Calculated properties

Compound & Case & Functional & Remark & Result \\
\hline
gaseous Ta(NEtMe)3 & name: tris(ethylmethylamido)tantalum & binary-encounter-Bethe (BEB) theory on Hartree-Fock orbitals with an ωB97M-V threshold & not checked against measurements; Hartree-Fock's electronic state may differ from DFT's & Maxwell-averaged electron ionisation rate coefficient ⟨σv⟩ at T_e = 2 eV 5e-15 m³/s; Maxwell-averaged electron ionisation rate coefficient ⟨σv⟩ at T_e = 3 eV 1.9e-14 m³/s; Maxwell-averaged electron ionisation rate coefficient ⟨σv⟩ at T_e = 5 eV 7.2e-14 m³/s; Maxwell-averaged electron ionisation rate coefficient ⟨σv⟩ at T_e = 10 eV 2.9e-13 m³/s \\
clean Si(001)-2×1, with its top layer of P & neutral Sn atom on Si's site, 2.36 nm² cell & r²SCAN+rVV10 & this method missed its lab check & segregation energy from the ninth atomic layer to the second atomic layer (negative if favourable) -0.57 eV; segregation energy from the ninth atomic layer to the third atomic layer (between the dimer rows) (negative if favourable) -0.50 eV; segregation energy from the ninth atomic layer to the fourth atomic layer (between the dimer rows) (negative if favourable) -0.34 eV; segregation energy from the ninth atomic layer to the fourth atomic layer (under a dimer row) (negative if favourable) 0.28 eV; segregation energy from the ninth atomic layer to the sixth atomic layer (negative if favourable) -0.02 eV \\
initially bare Cu(110), after adsorbing 16.7 Cl per nm² & 0.72 nm² cell & r²SCAN+rVV10 & a rebuilt layer, which a real surface needn't reach; from a provisional projection & initial mean ICOHP of intact Cu–Cu backbonds, surface Cu later bonded to 1 added Cl -0.83 eV; final-state average ICOHP of the unbroken back bonds to Cu of surface Cu atoms having 1 added Cl neighbours -0.84 eV \\
a-InGaZnO₄ obtained at a quenching rate of 270 K ps⁻¹ & O atom (bonded to 1 In and 2 Ga at 1.84 to 2.12 Å), defect-free, quenched sample 3 & LAK on r²SCAN geometries & such values missed their lab check; a learned potential made the glass & C_Q(¹⁷O) 4.69 MHz \\
clean Mo(110) surface & C atom (bonded to 3 H and C) of intact adsorbed RuCpEt(CO)2, coverage 0.89 per nm² & r²SCAN ΔSCF on r²SCAN+rVV10 geometries & its lab check passed, but had no case like this & binding energy E_b of the carbon 1s level with respect to the Fermi energy after calibration to one experimental line 284.62 eV \\
amorphous In-Ga-O with In:Ga = 3:1 & O atom (bonded to 2 In and 1 Ga; 3.11 Å from the defect) at an O vacancy holding one H (charge -1; as H on metal; the missing O was bonded to 4 In; nearest metals Ga at 1.6 Å, In at 2.2 Å, In at 2.3 Å, In at 2.6 Å and In at 3.7 Å) & HSE06 on r²SCAN geometries & such values missed their lab check; a learned potential made the glass; it may ionize in a larger cell; metals trap two of the electrons, and in HSE06 such forms are almost never as stable as charge +1 & C_Q(¹⁷O) 5.53 MHz \\
adsorbed NH₂ on a hydroxylated monoclinic HfO₂(1̄11) slab with 2.3 terminal OH, 2.3 bridging OH and 2.3 H₂O per square nanometre & coverage 0.76 per nm², intact & r²SCAN+rVV10 & - & net Bader charge of the adsorbate -0.05 e; VL shift upon adsorption -0.34 eV; magnitude of the net Hirshfeld spin moment on the adsorbate 0.79 μB \\
Ir(111)-(2×2) with 0.25 ML of O in fcc sites & C atom (in C5H5Ru; bonded to H, 2 C and Ru; one of 5 alike) of the adsorbed product of the step RuCp2 → Ru(C5H5)* + C5H5*, coverage 0.98 per nm² & r²SCAN ΔSCF on r²SCAN+rVV10 geometries & its lab check passed, but had no case like this; the product may have lower forms & binding energy E_b of the carbon 1s level with respect to the Fermi energy after calibration to one experimental line 284.40 eV \\
gas-phase reaction HfCp(NH2)3 → HfCp(NH2)2 + NH2 & - & r²SCAN-D4//PBE0-D3(BJ) & not checked against measurements & BDE at 298 K 405.9 kJ/mol \\
an O vacancy in amorphous In2O3 & 180-atom sample no. 3, Fermi level at the conduction band minimum, against ½O2 & DD-PBE0 & a learned potential made the glass; not checked against measurements & E_form,min + E_mig (long-range), charge +2 2.93 eV \\
amorphous SiO2 with 4.1 OH per nm² & reaction [CHO2]* + Mo(CO)6 → [CHO2]Mo(CO)5* + CO at a full inhibitor layer of HCOOH (bound by HCOOH + OH* → CHO2* + H2O; 4.1 per nm²), less one molecule per cell,, 1.45 nm² cell & HSE06-D3(BJ)//r²SCAN+rVV10 & not checked against measurements; one patch of a glass that a learned potential made; the slab has a lower form & reaction energy from the separated reactants to the adsorbed products 0.07 eV; ΔE_rxn (separated reactants → separated products) 0.25 eV \\
*CH₃CH₂CH₃ → *CH₃CH₂CH₂ + *H over Ru(101̄1) & - & RPBE//rev-vdW-DF2 & not checked against measurements & Δ_rE for separately adsorbed species -0.07 eV \\
the gas-phase silylation Rh(EtCp)(CO)2 + SiH4 → Rh(SiH3)(CO)2 + EtCpH & EtCpH: 1-ethylcyclopentadiene & ωB97X-D3(BJ) & - & entropy of activation at 298 K with respect to the free reactants (singlet channel, 1 bar standard state) -136.8 J/(mol K); vibrational zero-point component of Δ‡H on the singlet PES referenced to the separated reactants -2.5 kJ/mol \\
elementary step CH₃CH(C)NCHCNC* + * → CH₃CH(C)NCHC* + CN* on Ni(111) & - & harmonic transition-state theory on RPBE//rev-vdW-DF2 & - & decadic logarithm of the forward rate coefficient in s⁻¹ at 200 °C 7.6; decadic logarithm of the forward rate coefficient in s⁻¹ at 300 °C 8.6; decadic logarithm of the forward rate coefficient in s⁻¹ at 400 °C 9.3; log10(k_rev/s⁻¹) at 300 °C, per site at unit coverages 3.2 \\
fluorine-doped R3m InGaZnO₄ with a dopant concentration of 3.1×10²¹ cm⁻³ (6.25% of the oxygen sites) & crystal with Ga and Zn in separate layers, periodic array of neutral dopants, site beside 1 Ga and 3 Zn, at the undoped r2SCAN lattice, site symmetry 3m, no spin-orbit coupling & HSE06 on r²SCAN geometries & this method missed its lab check; another form is close in energy, and other methods may prefer it & Fermi level position above the VBM 4.921 eV; increase in the optical absorption threshold energy 1.932 eV; optical effective mass of the conduction electrons 0.611 m_0; bare plasma energy 2.63 eV \\
clean Si(001)-2×1 with rebonded SB steps & reaction SiH2Cl2(g) → SiHCl2* + H* (dissociative adsorption) at two neighbouring rebonded atoms at a step's foot (bare Si and bare Si), 4.73 nm² cell & transition-state theory on r²SCAN+rVV10 & this method missed its lab check on barriers; the steps were kept buckled, though a level form with spins is lower in some methods & base-10 logarithm of the rate constant (s⁻¹) at 800 °C, with the adsorbed state as the initial state 11.2; base-10 logarithm of the rate constant (s⁻¹) at 1000 °C, with the adsorbed state as the initial state 11.4 \\